1. HfRuSi2 (space group Immm): r²SCAN shortest Si–Si distance 2.31 Å, closest Ru–Si contact distance 2.42 Å, closest Hf–Si contact distance 2.70 Å